[r2SCAN with spin–orbit coupling] VAg₃S₄ (#15): valence spin splitting = 0.00 meV, valence spin splitting coefficient α = 0.00 eV Å, conduction spin splitting = 0.00 meV, conduction spin splitting coefficient α = 0.00 eV Å
[r2SCAN with spin–orbit coupling] C22H14Br2N2 (Pnc2): valence spin splitting = 0.00 meV, conduction spin splitting = 0.00 meV